DFT results

crystal; system; method; remark; result
(2×1)-reconstructed Ge(100) surface with each dimer atom capped by a single H; etch step (*Ge)2(*GeH)Ge• + CCl4(g) → (*Ge)2(*GeH)GeCl + CCl3(g) (the dangling bond taking Cl from CCl4), simulation box with 1.28 nm² in-plane area; HSE06-D3(BJ)//r²SCAN+rVV10; not checked against measurements; "adsorption energy of the pre-reaction complex (negative if exothermic) -0.39 eV; reaction energy from separated reactants to separated products -0.96 eV; final-state energy relative to the separated reactants (products still adsorbed) -1.24 eV; desorption energy of the gas-phase product 0.28 eV"
α-cristobalite SiO2(101) surface with 4.9 single silanol groups/nm²; reaction O-H* + SnCl4 → O-SnCl3* + HCl (first ligand exchange), simulation box cross-sectional area: 1.63 nm2; rev-vdW-DF2//r²SCAN+rVV10; not checked against measurements; "energy of adsorption of the unreacted species (exothermic taken as negative) -0.55 eV; reaction energy from separated reactants to separated products 0.37 eV; E(separated products) − E(separated reactants) at the best site found 0.28 eV; energy change on going from infinitely separated reactants to surface-bound products, before any desorb -0.01 eV; desorption energy E_des of the gaseous product 0.38 eV"
H/Si(100)-(2×1) with one H at each end of every dimer; reaction Si-H* + InCl3 → Si-InCl2* + HCl (ligand exchange on a hydrogen-ended surface), simulation box cross-sectional area: 1.18 nm2; RPBE//r²SCAN+rVV10; not checked against measurements; energy of adsorption of the unreacted species (exothermic taken as negative) 0.24 eV